[DFT (PBE)] Mg2CdSbCl3 (space group P4/mmm): atomic volume = 25.4 Å3/atom
[DFT (PBEsol)] In2AlP2As (space group Cm), ε_[010] = +1%, uniaxial: atomic volume = 24.5 Å3/atom
[MACE-MPA-0 (machine-learned potential)] Fe2PdNi (space group P4/mmm), +1.5% biaxial strain in the (001) plane: atomic volume = 12.9 Å3/atom
[PET-MAD-S 1.6 (machine-learned potential)] HfC (space group P63/mmc), started as NiAs type: atomic volume = 13.2 Å3/atom
[DFT (PBE)] GdCuAl (space group P63/mmc): atomic volume = 20.4 Å3/atom
[PET-MAD-S 1.6 (machine-learned potential)] HfNb3N4 (space group R-3m), 2 GPa: atomic volume = 10.9 Å3/atom
[DFT (PBEsol)] KBaTiNbO6 (space group F-43m): atomic volume = 12.6 Å3/atom
[PET-OMat-S+D3(BJ) (machine-learned potential)] ScInAlN3 (space group Imm2), ε_[100] = -0.5%, uniaxial: atomic volume = 10.8 Å3/atom